Computed values

crystal, space group, method, density of states within about 0.2 eV of the Fermi level [states/eV per atom]
AlB3N2As2, R3m, GFN1-xTB (tight binding), 0.037